{"compound": "scandium-doped wurtzite GaN (25% of cation sites)", "system": "(0001) film at 0% biaxial strain, one quasi-random Ga36Sc12N48 cell", "method": "r2SCAN+rVV10", "mean in-plane Born effective charge of Ga (plane normal to c) [e]": 2.69, "mean Born dynamical charge of Ga along [0001] or [001] (c axis) [e]": 2.79, "mean in-plane Born effective charge of Sc (plane normal to c) [e]": 3.02, "mean Born dynamical charge of Sc along [0001] or [001] (c axis) [e]": 3.30, "mean in-plane Born effective charge of N (plane normal to c) [e]": -2.77, "mean Born dynamical charge of N along [0001] or [001] (c axis) [e]": -2.92}
{"compound": "P42/nmc tetragonal Hf0.5Zr0.5O2, Ga on 12.5% of cation sites, compensating O vacancies on 3.12% of O sites", "system": "clamped to the polar phase's (111) plane at -2% biaxial strain, in its own lowest orientation, one quasi-random Hf14Zr14Ga4O62 cell", "method": "r2SCAN+rVV10", "remark": "the tetragonal cell is distorted, and is tetragonal only on average", "mean Born dynamical charge of Ga [e]": 3.29, "mean Born dynamical charge of Hf [e]": 5.21, "mean Born dynamical charge of Zr [e]": 5.27, "mean Born dynamical charge of O [e]": -2.58}
{"compound": "Ca-Si co-doped wurtzite GaN with 16.7% Ca and 16.7% Si on the cation sites", "system": "stress-free, one quasi-random Ga32Ca8Si8N48 cell", "method": "r2SCAN+rVV10", "mean in-plane Born effective charge of Ga (plane normal to c) [e]": 2.68, "mean Born dynamical charge of Ga along [0001] or [001] (c axis) [e]": 2.77, "mean in-plane Born effective charge of Ca (plane normal to c) [e]": 2.21, "mean Born dynamical charge of Ca along [0001] or [001] (c axis) [e]": 2.28, "mean in-plane Born effective charge of Si (plane normal to c) [e]": 3.17, "mean Born dynamical charge of Si along [0001] or [001] (c axis) [e]": 3.23}
{"compound": "Hf0.5Zr0.5O2:Ga (Pca2₁, 6.25% cation-site substitution, 1.56% of O sites vacant for charge balance)", "system": "(001) film at -3% biaxial strain, one quasi-random Hf15Zr15Ga2O63 cell", "method": "r2SCAN+rVV10", "mean Born dynamical charge of Ga [e]": 3.53, "mean Born dynamical charge of Hf [e]": 5.21, "mean Born dynamical charge of Zr [e]": 5.31, "mean Born dynamical charge of O [e]": -2.62}
{"compound": "lutetium-doped wurtzite GaN (8.33% of cation sites)", "system": "(0001) film at 0% biaxial strain, one quasi-random Ga44Lu4N48 cell", "method": "r2SCAN+rVV10", "mean in-plane Born effective charge of Ga (plane normal to c) [e]": 2.65, "mean Born dynamical charge of Ga along [0001] or [001] (c axis) [e]": 2.78, "mean in-plane Born effective charge of Lu (plane normal to c) [e]": 2.81, "mean Born dynamical charge of Lu along [0001] or [001] (c axis) [e]": 3.15, "mean in-plane Born effective charge of N (plane normal to c) [e]": -2.67, "mean Born dynamical charge of N along [0001] or [001] (c axis) [e]": -2.81}
{"compound": "Ca-Hf co-doped wurtzite GaN with 8.33% Ca and 8.33% Hf on the cation sites", "system": "(0001) film at -2% biaxial strain, one quasi-random Ga40Ca4Hf4N48 cell", "method": "r2SCAN+rVV10", "mean in-plane Born effective charge of Ga (plane normal to c) [e]": 2.64, "mean Born dynamical charge of Ga along [0001] or [001] (c axis) [e]": 2.79, "mean in-plane Born effective charge of Ca (plane normal to c) [e]": 2.22, "mean Born dynamical charge of Ca along [0001] or [001] (c axis) [e]": 2.36, "mean in-plane Born effective charge of Hf (plane normal to c) [e]": 3.59, "mean Born dynamical charge of Hf along [0001] or [001] (c axis) [e]": 4.06}
{"compound": "wurtzite GaN with Sc on 16.7% of the cation sites, with the dopants filling whole columns along c", "system": "stress-free, Ga40Sc8N48 cell", "method": "r2SCAN+rVV10", "mean in-plane Born effective charge of Ga (plane normal to c) [e]": 2.67, "mean Born dynamical charge of Ga along [0001] or [001] (c axis) [e]": 2.76, "mean in-plane Born effective charge of Sc (plane normal to c) [e]": 3.05, "mean Born dynamical charge of Sc along [0001] or [001] (c axis) [e]": 3.31, "mean in-plane Born effective charge of N (plane normal to c) [e]": -2.73, "mean Born dynamical charge of N along [0001] or [001] (c axis) [e]": -2.85}
{"compound": "Sr-Zr co-doped wurtzite GaN with 25% Sr and 25% Zr on the cation sites", "system": "stress-free, one quasi-random Ga24Sr12Zr12N48 cell", "method": "r2SCAN+rVV10", "mean in-plane Born effective charge of Ga (plane normal to c) [e]": 2.78, "mean Born dynamical charge of Ga along [0001] or [001] (c axis) [e]": 2.86, "mean in-plane Born effective charge of Sr (plane normal to c) [e]": 2.37, "mean Born dynamical charge of Sr along [0001] or [001] (c axis) [e]": 2.41, "mean in-plane Born effective charge of Zr (plane normal to c) [e]": 3.86, "mean Born dynamical charge of Zr along [0001] or [001] (c axis) [e]": 3.96}